formula, symmetry, case, functional, surface energy γ [J m⁻²]
MgTa2N3, P63/mcm, (11-22) surface, r2SCAN, 2.47
CuZr2Mg(001) slab, "P4mm, No. 99", -, r2SCAN, 1.14